{"compound": "C1 Ga2 La2 Ru2", "system": "(100)-oriented film, slab thickness of about 13 Å, indexed in the ordered cell, Ga atoms nearest the surface replaced with Si", "method": "PBEsol", "density of states within about 0.2 eV of the Fermi level [states/eV per atom]": 0.750}
{"compound": "Mo5 Nb4 Ti1 (1 1 0)", "space_group": "P4/mmm", "system": "4.5 Å thin film", "method": "r2SCAN", "remark": "doubtful", "density of states within about 0.2 eV of the Fermi level [states/eV per atom]": 1.504}
{"compound": "Ag1 In1 Ti1 Zn1 (1 1 0)", "space_group": "P4mm", "system": "6.3 Å thin film", "method": "r2SCAN+SOC", "density of states within about 0.2 eV of the Fermi level [states/eV per atom]": 0.812}
{"compound": "CmPd₃", "space_group": "Pm3̄m", "method": "r2SCAN", "remark": "not the ground state", "density of states within about 0.2 eV of the Fermi level [states/eV per atom]": 0.344, "mean Fermi velocity [10⁵ m/s]": 5.749, "spin polarisation near the Fermi level [%]": 1.39, "largest spin moment on one atom [μB]": 6.538}
{"compound": "Ag2 Au1 Sn1 (1 0 0)", "space_group": "I4̄m2", "system": "4.3 Å thin film", "method": "r2SCAN", "remark": "doubtful", "density of states within about 0.2 eV of the Fermi level [states/eV per atom]": 0.312}
{"compound": "ordered Sr₀.₅Ca₀.₅Ag (1 1 0)", "space_group": "P4/mmm", "system": "8.0 Å thin film", "method": "PBEsol", "remark": "doubtful", "density of states within about 0.2 eV of the Fermi level [states/eV per atom]": 0.805}
{"compound": "BaSrGe2", "space_group": "Pmc21", "system": "(010) surface, 12.5 Å film", "method": "r2SCAN", "density of states within about 0.2 eV of the Fermi level [states/eV per atom]": 0.654}
{"compound": "As2 Ni1 Sr1 (1 0 0)", "space_group": "Cmcm", "system": "8.7 Å thin film", "method": "r2SCAN", "density of states within about 0.2 eV of the Fermi level [states/eV per atom]": 0.476}
{"compound": "kullerudite (NiSe₂)", "system": "(1 0 0)-oriented surface, 9.7 Å thin film", "method": "HSE06", "density of states within about 0.2 eV of the Fermi level [states/eV per atom]": 0.495}
{"compound": "In1 La1 Ru1 (101̄0)", "space_group": "P6̄2m", "system": "12.9 Å thin film", "method": "HISS", "density of states within about 0.2 eV of the Fermi level [states/eV per atom]": 0.409}
{"compound": "Cr1 Fe5 Ni6 (1 0 0)", "space_group": "C2/m", "system": "6.1 Å thin film", "method": "PBEsol", "remark": "doubtful", "density of states within about 0.2 eV of the Fermi level [states/eV per atom]": 0.965, "spin polarisation near the Fermi level [%]": -45.18, "largest spin moment on one atom [μB]": 2.700}
{"compound": "ordered Zr₀.₅Ti₀.₅N (0 1 0)", "space_group": "C2/m", "system": "4.7 Å thin film", "method": "optB88-vdW", "density of states within about 0.2 eV of the Fermi level [states/eV per atom]": 0.613}